Simulation summary

CoAl3 [Pm-3m] / WC / DOS near E_F (about ±0.2 eV): 0.371 states/eV per atom / average Fermi velocity: 5.552 10⁵ m/s
tungsten dioxide [P42/mnm], in the unit cell of SnO2 / PET-MAD-S 1.6 (machine-learned potential) (remark: without LO-TO splitting) / top zone-centre optical mode: 596 1/cm
MnFeSe2 [P-3m1] / optB88-vdW / average Fermi velocity: 2.689 10⁵ m/s / maximum atom-resolved spin moment: 3.791 μB
Ga4NPAs2 [P-42m], pressure: 2 GPa / PBEsol / unit-cell parameter a: 5.268 Å / cell parameter along the c axis: 5.293 Å / ρ: 5.355 g/cm3 / mean nearest-neighbour (NN) spacing: 2.168 Å / average distance from the Ga site to the atoms in its nearest-neighbour shell: 2.043 Å